Simulation summary

Calculations on Zr4GeC2Bi (space group P-6m2) with r²SCAN yield an interband ε2 (0.5 eV) of 49, an interband ε2 (0.75 eV) of 34, an interband ε2 (1 eV) of 30, an interband ε2 (1.25 eV) of 25, an interband ε2 (1.5 eV) of 19 and an interband ε2 (2 eV) of 15.
Calculations on Rh5BaAs3 (space group Cmcm) with r²SCAN yield an interband ε2 (3 eV) of 12 and an interband ε2 (5 eV) of 6.7.
Calculations on PtVTa2 (space group P4_2/mmc) with r²SCAN yield an interband ε2 (3 eV) of 17 and an interband ε2 (5 eV) of 11.
Calculations on RhRuLa4 (space group C2/c) with r²SCAN yield an interband ε2 (3 eV) of 15 and an interband ε2 (5 eV) of 6.2.